Task: estimate the PET-OMat-S (machine-learned potential) result for TaVN2 [Pmm2] (remark: without LO-TO splitting).
Answer: maximum zone-center phonon frequency (no LO-TO splitting) 622 cm-1

Q: What does AM05 give for ZrSn3S8 [R-3m] (+1.6% uniaxial strain along [0001], other dimensions held)?
A: The electron band mass is 0.49 m_0.

Task: estimate the r2SCAN meta-GGA result for trigonal CsSbP₂O₈ [P3̄] (uniaxial ε_[0001] = +1.6%, ε⊥ = 0).
Answer: hole effective mass mh* harmonically averaged over directions 2.546 m_0

Q: What does GGA-PBEsol give for Au2CuSn3 [Cm] (-3% biaxial strain in the (010) plane, other dimensions held)?
A: The energy relative to the unstrained structure is 27.04 meV per atom and the mean biaxial stress (tension positive) is -7.320 GPa.

Task: estimate the MACE-MPA-0 (machine-learned potential) result for orthorhombic GaBPSb [Pmm2] (remark: doubtful: the cell is unstable against strain in DFT).
Answer: G_Hill 31.35 GPa, E_VRH 82.94 GPa, ν (Hill average) 0.323, polycrystalline longitudinal sound velocity 4.830 km s⁻¹, speed of sound (shear waves, polycrystal) 2.470 km s⁻¹ and θD^el 309.6 K

Task: estimate the CHGNet 0.3.0+D3(BJ) (machine-learned potential) result for orthorhombic ordered Sc₀.₂₅In₀.₅Ga₀.₂₅N [Cmmm] ((001) plane strained biaxially by +2.4%).
Answer: V/N 11.9 Å³ per atom

Task: estimate the HSE06 hybrid DFT result for orthorhombic ordered Ge₀.₂₅Si₀.₇₅ [Pmc2₁] ([001]–[100] shear strain: +2.25%).
Answer: calculated VBM–CBM gap 0.81 eV

Q: What does PBE0 give for tetragonal ordered Ga₀.₂₅Al₀.₇₅P₀.₅Sb₀.₅ [P4̄m2] ((001) plane strained biaxially by +2%)?
A: The calculated Eg (direct) is 2.123 eV.

Q: What does GGA-PBEsol give for cubic K₃MoI₆ [Fm3̄m]?
A: The magnetic moment is 0.30 μ_B/atom.

Task: estimate the GGA-PBE result for rhombohedral Sb₂FeGaO₆ [R3] ((0001) plane strained biaxially by -4.5%).
Answer: maximum local spin moment 3.912 Bohr magnetons, energy relative to the unstrained structure 44.09 meV per atom and mean biaxial stress (tension positive) -12.50 GPa

Task: estimate the GGA-PBE result for Ge2SiC [Pmm2] (at 9 GPa).
Answer: calculated VBM–CBM gap 0.00 eV

Q: What does MACE-MPA-0 (machine-learned potential) give for rhombohedral Mn₃Pd₂Ni₂ [R3m] (remark: not the ground state)?
A: The formation energy is 0.05 eV atom⁻¹.

Task: estimate the PET-OMAD-S (machine-learned potential) result for tetragonal ordered CsSrCl₁.₅I₁.₅ [P4̄m2].
Answer: frequency of the lowest Γ-point optical mode (negative values denote imaginary frequencies) -31.85 cm-1

Task: estimate the MACE-MPA-0 (machine-learned potential) result for cubic CdZn₂Sn [F4̄3m].
Answer: frequency of the lowest Γ-point optical mode (negative values denote imaginary frequencies) 67.14 cm-1

Q: What does PET-OMAD-S (machine-learned potential) give for orthorhombic Au₃Cu₃In₂ [Amm2]?
A: The frequency of the lowest Γ-point optical mode (negative values denote imaginary frequencies) is 43.71 cm-1.

Task: estimate the DFT-LDA result for PdNiSi2 [Pmn21] (+3% uniaxial strain along [001]).
Answer: V/N 13.1 Å³ per atom

Task: estimate the GGA-PBE result for a two-dimensional crystal of ordered In₀.₅Ga₀.₅S₀.₅Se₀.₅ (isotropic in-plane strain of +1.5%) (remark: doubtful).
Answer: E_vac − E_VBM 6.15 eV

Q: What does WC give for tetragonal Ba₄PbO₅ [I4/mmm]?
A: The electron band mass is 0.25 m_0.

Task: estimate the DFT-LDA result for trigonal LuInN₂ [P3m1] (remark: without LO-TO splitting).
Answer: maximum zone-center phonon frequency (no LO-TO splitting) 555 cm-1

Q: What does GGA-PBEsol give for M'-lutetium tantalate [P2/c] (uniaxial ε_[010] = +1.5%, ε⊥ = 0)?
A: The hole effective mass mh* harmonically averaged over directions is 1.747 m_0, the energy relative to the unstrained structure is 0.909 meV per atom and the uniaxial stress (tension positive) is 2.032 GPa.

Task: estimate the revTPSS result for cubic CoPt [Pm3̄m] (constrained to the CoFe lattice) (remark: doubtful).
Answer: average Fermi velocity 2.692 10⁵ m/s

Q: What does PET-MAD-S 1.6 (machine-learned potential) give for rhombohedral In₂Al₅P₂As₅ [R3m]?
A: The formation energy is -0.55 eV atom⁻¹.

Q: What does GGA-PBEsol give for trigonal NbMoCN [P3m1] (uniaxial strain ∥ [11̄00]: +3%)?
A: The V/N is 10.6 Å³ per atom.

Q: What does PET-OMat-S (machine-learned potential) give for tetragonal MnNi₃Al₂ [P4/mmm] (uniaxial strain ∥ [100]: -0.75%)?
A: The energy relative to the unstrained structure is 0.052 meV per atom and the uniaxial stress (tension positive) is -0.249 GPa.

Task: estimate the PET-OMat-S (machine-learned potential) result for rhombohedral ordered Hg₀.₅Cd₀.₅S₀.₅Te₀.₅ [R3m].
Answer: formation energy -0.28 eV atom⁻¹

Q: What does r2SCAN+rVV10 give for monoclinic ordered W₀.₂₅Mo₀.₇₅Te₂ [Pm] (uniaxial strain ∥ [010]: +2%)?
A: The density of states within about 0.4 eV of the Fermi energy is 0.304 states/eV per atom.

Q: What does DFT-LDA give for cubic aluminum nitride [Fm3̄m] (remark: doubtful: it includes the strain energy of another functional's geometry)?
A: The energy relative to wurtzite is 97.48 meV per atom.

Task: estimate the GGA-PBEsol result for rhombohedral Au₂In₃Sb [R3m] ((0001) plane strained biaxially by -0.75%).
Answer: cell parameter a 4.614 Å, lattice parameter c 23.27 Å, ρ_calc 9.987 g/cm³, ⟨dNN⟩ 2.833 Å, minimum first-shell distance around Sb 2.863 Å and longest center-to-vertex distance in the Sb coordination polyhedron 2.874 Å

Task: estimate the GGA-PBE result for rhombohedral ScY₂AlO₆ [R3].
Answer: calculated Eg (direct) 4.644 eV

Task: estimate the GGA-PBE result for tetragonal FeCuHgAl [P4mm] (at p = 8 GPa).
Answer: density of states within about 0.2 eV of the Fermi energy 0.733 states/eV per atom, average Fermi velocity 2.803 10⁵ m/s, spin polarization around the Fermi energy -58.41 % and maximum local spin moment 2.160 Bohr magnetons

Task: estimate the GGA-PBE result for Ge2Si [P3m1].
Answer: cell parameter a 3.980 Å, lattice parameter c 19.71 Å, ρ_calc 4.258 g/cm³ and ⟨dNN⟩ 2.432 Å

Q: What does GGA-PBE give for rhombohedral TaCr₃Si₄ [R3] (uniaxial strain ∥ [0001]: +2%)?
A: The density of states within about 0.2 eV of the Fermi energy is 0.890 states/eV per atom.